Calculated properties

A Zn substitutional on In (Zn_In) in Sc3PtAu2In3 [No. 157] (1 in 9) was studied in r²SCAN, where its density of states within about 0.4 eV of the Fermi energy equals 0.482 states/eV per atom.
Within r2SCAN+D4, a neutral missing N atom (v_N) (site 1 of 4) in Ga2AlN2As [No. 6] (24-atom cell) is found to have a density of states within about 0.4 eV of the Fermi energy of 0.159 states/eV per atom.
The (110) surface plane of Ba2AuP [No. 225] (16.5 Å film) was studied in optB86b-vdW, where its ionization potential (IP) equals 3.26 eV.
Within optB88-vdW, Ir2PdSn4 [No. 166] is found to have a density of states within about 0.4 eV of the Fermi energy of 0.435 states/eV per atom.
Within r2SCAN+SOC, Ta3W2 [No. 139] is found to have a density of states within about 0.4 eV of the Fermi energy of 0.903 states/eV per atom.
The (110) surface plane of Sr3In2As4 [No. 12] (12.1 Å film) was studied in rev-vdW-DF2, where its CBM depth below vacuum equals 3.09 eV.
WMo7N4 [No. 25] was studied in PBEsol, where its density of states within about 0.4 eV of the Fermi energy equals 0.594 states/eV per atom.
CsRb2Au3Sb2 [No. 166] was studied in PBEsol, where its θ_D^el equals 118.3 K.
Within PBEsol, the (100) surface of Sc2Au2Zn3 [C2/m] (4.4 Å film) is found to have a γ_surf of 1.43 J m-2.
Within PBEsol, the (100) surface plane of Li5CuO4 [No. 2] (13.2 Å film) is found to have a theoretical minimum direct energy gap of 1.069 eV.
Within r²SCAN, an Ag substitutional on Pd (Ag_Pd) in BaPd2P [No. 141] (1 in 16) is found to have a unit-cell parameter a of 5.174 Å, a unit-cell edge length c of 15.54 Å, an average distance from the impurity site to the 4 nearest atoms of 2.505 Å and a change in average atomic volume of 0.605 %.
MnPdO4 [No. 14] was studied in PBEsol (remark: doubtful: it relaxed to a cell whose proportions differ from the given one's by over 8%), where its theoretical gap between the highest occupied and lowest unoccupied levels equals 0.083 eV.
Within DD-PBE0, a neutral missing Sc atom (v_Sc) (site 2 of 3) in Sc2InN3 [No. 47] (48-atom cell) is found to have a theoretical widest DOS gap near the Fermi level E_F of 1.488 eV, a theoretical gap between the highest occupied and lowest unoccupied levels of 0.000 eV and a largest atomic spin magnetic moment of 0.373 μB.
Within PBEsol, an Al substitutional on Zn (Al_Zn) (next to 4 Ir and 4 Zn) in TaIrZn2 [No. 216] (1 in 16) (remark: doubtful: the moment doesn't fit the electron count, so bands are partly filled on this k-mesh) is found to have a net spin magnetization integrated over the cell of 0.587 μB and a largest atomic spin magnetic moment of 0.048 μB.
Ca2HfO4 [No. 55] was studied in r²SCAN, where its E_f equals -3.60 eV/atom.
The (11-20) surface plane of TiMoC [No. 160] (9.1 Å film) was studied in r2SCAN+SOC (remark: doubtful: the cells may differ in a second way, such as a distortion that only some of them made, so their differences needn't come from the stated change), where its density of states within about 0.2 eV of the Fermi energy equals 0.703 states/eV per atom.
Within PBEsol, Ru3Ge [No. 194] is found to have an E_f of 0.11 eV/atom.
Within PBEsol, Y2BiPS2 [No. 115] (remark: doubtful) is found to have a density of states within about 0.4 eV of the Fermi energy of 0.082 states/eV per atom and a formation energy referenced to the P4/nmm phases of YBiS and YPS of -32.65 meV atom⁻¹.
Within r2SCAN+D3(BJ)-ATM, H substituting for O in CaZrTeO6 [P312] (1 in 18) is found to have a substitution energy E_sub of 4.43 eV.
Within r²SCAN, Rh2BiPS2 [P21] is found to have a cell volume per atom of 17.6 A^3/atom.
A neutral missing Zn atom (v_Zn) in Zn2In3AlO8 [No. 166] (28-atom cell, from the pure elements) was studied in HSE06, where its E_f equals 6.73 eV.
A neutral missing Bi atom (v_Bi) in Po2Bi2Se [No. 166] (35-atom cell) was studied in LDA (remark: doubtful), where its net spin magnetization integrated over the cell equals 0.423 μB and its largest atomic spin magnetic moment equals 0.095 μB.
Within HSE06, Fe substituting for Sc in Sc2C [P-3m1] (1 in 18) (remark: doubtful: the cells may be in different spin or electronic states, so their differences needn't come from the stated change) is found to have a density of states within about 0.4 eV of the Fermi energy of 0.386 states/eV per atom.
Within HSE06, the (100) surface plane of In4GaAs5 [No. 119] (4.2 Å film) is found to have a CBM depth below vacuum of 3.67 eV.
Within HSE06, Sr2LaSc3Sn2O12 [No. 146] is found to have a crystal density of 5.572 g/cm³, an average nearest-neighbor distance ⟨d_NN⟩ of 2.117 Å, a unit-cell parameter a of 5.634 Å, a unit-cell edge length c of 28.57 Å, a mean interatomic distance between lanthanum and its 6 nearest neighbouring atoms of 2.455 Å and a mean interatomic distance between scandium and its 6 nearest neighbouring atoms of 2.137 Å.
Within PET-OMAD-S (machine-learned potential), Ag3GaAl2 [No. 59] is found to have a Voigt–Reuss–Hill shear modulus of 36.51 GPa, a Young's modulus (Voigt–Reuss–Hill average) of 97.17 GPa, a ν_H of 0.331, a polycrystalline P-wave velocity of 4.342 km/s, a v_t (polycrystal) of 2.183 km/s and a θ_D^el of 288.3 K.
In4Pb3GeTe4 [No. 6] was studied in r2SCAN+D3(BJ) (remark: doubtful: the cell and its end members may not have kept one structure), where its formation energy referenced to the R-3m phases of InGeTe and InPbTe equals 0.476 meV atom⁻¹.
Bi substituting for Se in TaPtSe2Te2 [P-3m1] (1 in 8) was studied in BEEF-vdW, where its density of states within about 0.4 eV of the Fermi energy equals 0.471 states/eV per atom.
Within PBEsol, the (11-20) surface plane of Cd4ZnS4Se [No. 160] (6.1 Å film) is found to have a theoretical minimum direct energy gap of 1.761 eV.
Within vdW-DF, the (11-20) surface plane of BaLaNO [No. 160] (7.5 Å film) is found to have a CBM depth below vacuum of 0.36 eV.
HfTaPt2Si2 [Pmn21] was studied in r2SCAN+SOC, where its E_f equals -0.93 eV/atom.
The (10-10) surface of In2AlAs3 [P-3m1] (13.6 Å film) was studied in LDA, where its density of states within about 0.2 eV of the Fermi energy equals 0.319 states/eV per atom.